Calculated properties

## amorphous InGaZnO4 quenched at 3 K/ps, O atom (bonded to 2 In and 1 Zn; 2.39 Å from the defect) at interstitial H (charge -1; as H on metal; nearest metals Zn at 1.5 Å, Ga at 2.5 Å, Ga at 2.7 Å, In at 2.9 Å and Ga at 3.0 Å)
LAK on r2SCAN geometries results
remark: such values missed their lab check; a learned potential made the glass; usually not the lowest form at this charge; includes a lasting rearrangement of the glass
oxygen-17 quadrupolar coupling C_Q: 5.76 MHz